Computed values

[a learned potential, which relaxed it where DFT didn't] ZnTa2O6 (space group P-31m): volume, as a learned potential alone relaxes it = 11.49 Å³ per atom, formation energy, as a learned potential alone relaxes it = -2.742 eV per atom, energy above rivals, as a learned potential alone relaxes it = 92 meV per atom
[a learned potential, which relaxed it where DFT didn't] SnBiAsSe (space group F-43m): volume, as a learned potential alone relaxes it = 26.20 Å³ per atom, formation energy, as a learned potential alone relaxes it = -0.191 eV per atom, energy above rivals, as a learned potential alone relaxes it = 65 meV per atom